First-principles data

compound, system, theory, remark, Δ_rE for separately adsorbed species [eV]
SiH₃Cl(a) → SiH₂Cl(a) + H(a) on Si-terminated NbSi₂(10-12) predosed to a coverage of 5.2 I atoms/nm², slab cell with a surface area of 1.53 nm², r2SCAN+rVV10//rev-vdW-DF2, not checked against measurements, -0.47
the reaction PH3* → PH2* + H* on Al/Cu-terminated η2-CuAl(001) (axes b < c < a), -, r2SCAN+rVV10//rev-vdW-DF2, not checked against measurements, -0.74
dissociation of adsorbed CH₃CNHCH₂ into adsorbed CH₃CNHCH and H on the Co/Si-terminated CoSi₂(110) surface, -, r2SCAN+rVV10//rev-vdW-DF2, not checked against measurements, 0.08
surface step Ti(CH₃)Cl₃* + SiCl₃* → Ti(CH₃)Cl₂* + SiCl₄* at the Si-terminated (021) surface of C49-phase TiSi₂ (axes a < c < b), -, rev-vdW-DF2, "this method puts whole depositions too far uphill; an adsorbed state has a lower form, perhaps behind a barrier; the surface itself rearranges", -0.26